HSE06 on r²SCAN geometries gives an O atom (bonded to 2 Ga and 2 Zn at 1.86 to 2.29 Å) in low-density amorphous structure of InGaZnO4 at 5.53 grams per cubic centimetre (no defects, quench #3) (remark: such values missed their lab check; a learned potential made the glass) a C_Q(¹⁷O) of -2.40 MHz.